{"formula": "In4S2TeSe3", "sg": "P1", "xc": "r2SCANh", "remark": "doubtful: it includes the strain energy of another functional's geometry", "excess enthalpy over a mechanical mixture of Imm2 In2STe2 and Imm2 In2SSe2 [meV per atom]": 5.528}
{"formula": "Pb4SSe2Te", "sg": "P4/mmm", "case": "+0.5% biaxial strain in the (001) plane", "xc": "r2SCAN meta-GGA", "elastic strain energy [meV per atom]": 0.624, "mean in-plane stress σ_∥ (positive = tensile) [GPa]": 0.652}
{"formula": "CsRbNa2Ti2O6", "sg": "Amm2", "xc": "r2SCAN meta-GGA", "V/N [Å³ per atom]": 15}
{"formula": "MgCdCuInSe4", "sg": "Cm", "xc": "MACE-MPA-0 (machine-learned potential)", "B_0 [GPa]": 43}
{"formula": "Ga7P2As2Sb3", "sg": "R3m", "xc": "PBEsol+D3", "ΔH_f [eV per atom]": -0.2}
{"formula": "intermetallic RuTi2", "sg": "I4/mmm", "xc": "HSE06 hybrid DFT", "V/N [Å³ per atom]": 15}
{"formula": "antiperovskite SnY3C", "xc": "r2SCAN meta-GGA", "ΔH_f [eV per atom]": -0.8}
{"formula": "B7N6Sb", "sg": "R3m", "xc": "r2SCAN meta-GGA", "lowest Γ-point phonon frequency excluding acoustic modes (imaginary reported as negative) [1/cm]": 59.81}
{"formula": "LuScS2O6ClF", "sg": "Pm", "xc": "SevenNet-0 (machine-learned potential)", "V/N [Å³ per atom]": 16}
{"formula": "Sc3GaO (scandium gallium oxide)", "sg": "Pm-3m", "case": "cell parameters taken from Sc3FeO", "xc": "r2SCAN meta-GGA", "mean nearest-neighbour (NN) spacing [Å]": 2.356, "average nearest-neighbor distance at the 12-coordinate Ga site [Å]": 3.077}
{"formula": "Nb7Pt", "sg": "I4/mmm", "xc": "DFT (PBEsol)", "ΔH_f [eV per atom]": -0.2}
{"formula": "intermetallic RuNiCuAl2", "sg": "I4mm", "case": "uniaxial ε_[110] = +2.4%, ε_⊥ = 0", "xc": "HSE06 hybrid DFT", "computed E_g [eV]": 0.0}
{"formula": "beta-Sn", "xc": "r2SCAN meta-GGA", "in-plane ρλ product [10⁻¹⁶ Ω m²]": 8.519, "(ρλ)_c [10⁻¹⁶ Ω m²]": 9.605}
{"formula": "LiZn2GaO4", "sg": "I-42m", "xc": "DFT (PBEsol)", "θ_D^el [K]": 435.1}
{"formula": "Mo", "sg": "Im-3m", "case": "(110)-plane biaxial strain: +1.6%", "xc": "WC", "computed E_g [eV]": 0.0, "expt.": "unstrained Mo (Im-3m): band gap 0 eV (a metal, no gap)"}
{"formula": "TlCdRhBr6 (thallium cadmium rhodium bromide)", "sg": "P312", "xc": "rMS-RPBEl", "ΔH_f [eV per atom]": -0.6}
{"formula": "Na2HgSiS3Te", "sg": "Cm", "xc": "r2SCAN meta-GGA", "V/N [Å³ per atom]": 26}
{"formula": "Cd3Te2Cl2", "sg": "I213", "xc": "DFT (PBEsol)", "computed E_g [eV]": 1.6}
{"formula": "Hg2BeSeTe2", "sg": "Imm2", "case": "external pressure of 3 GPa", "xc": "r2SCAN meta-GGA", "lattice parameter along the a axis [Å]": 4.162, "b [Å]": 4.218, "lattice parameter c [Å]": 18.59, "theoretical density [g/cc]": 7.576, "mean nearest-neighbour (NN) spacing [Å]": 2.544, "average nearest-neighbor distance at the 4-coordinate Be site [Å]": 2.390}
{"formula": "MgV2O6 (magnesium vanadium oxide)", "sg": "C2/m", "case": "external pressure of 8 GPa", "xc": "DD-r2SCANH", "computed E_g [eV]": 4.2}
{"formula": "intermetallic Ag4Cd", "sg": "Immm", "xc": "r2SCAN meta-GGA", "V/N [Å³ per atom]": 18}
{"formula": "intermetallic BaCa4Cd", "sg": "P4/mmm", "xc": "r2SCAN+D3(BJ)+SOC", "N(E) within ~0.2 eV of E_F [states/eV per atom]": 1.053}
{"formula": "intermetallic Sc2RuIn", "sg": "P4/mmm", "case": "external pressure of 3 GPa", "xc": "HSE06 hybrid DFT", "N(E) within ~0.2 eV of E_F [states/eV per atom]": 0.225, "mean magnitude of the group velocity on the Fermi surface [10⁵ m/s]": 7.654}
{"formula": "Ga3AlN3As", "sg": "Pm", "case": "-1.2% biaxial strain in the (001) plane", "xc": "r2SCAN meta-GGA", "longest As–X distance (X = first-shell neighbor) [Å]": 2.331, "perpendicular strain ε_⊥ along the (001) normal [%]": 0.900}